First-principles data

r2SCAN run on O vacancy decorated with 2 H atoms near the (001) interface of monoclinic HfO2 on amorphous SiO2, 0.2 Å into the monoclinic HfO2 from interface 1 (remark: one site in one model; not checked against measurements) finished: binding energy (positive if bound) relative to 2 free H atoms (charge 0 before and after) = 5.61 eV, binding energy (positive if bound) relative to 2 free H atoms (charge -1 before and after) = 5.63 eV, binding energy (positive if bound) relative to 2 free H atoms (Fermi level at the CBM of monoclinic HfO2) = 6.09 eV
r2SCAN run on V_O + 2 H near the a-Al2O3/a-SiO2 interface, 2.6 Å into the amorphous Al2O3 from interface 1 (remark: one site in one model; a nearby site is lower; a lower state of another sort isn't counted; a lower structure may be missing; the passivant doesn't stay bonded at the defect; includes a wider rearrangement of the stack; not checked against measurements) finished: binding energy (positive if bound) relative to 2 free H atoms (charge +2 before and after) = 5.88 eV
HSE06 run on a Si vacancy with added 2 H near the interface of amorphous SiO2 on amorphous InGaZnO4, 1.8 Å into the amorphous SiO2 from interface 1 (remark: one site in one model; includes a wider rearrangement of the stack; an unsure charge correction; not checked against measurements) finished: binding energy (positive if bound) relative to 2 free H atoms (charge -2 before and after) = 9.12 eV, binding energy (positive if bound) relative to 2 free H atoms (Fermi level at the CBM of amorphous InGaZnO4) = 8.62 eV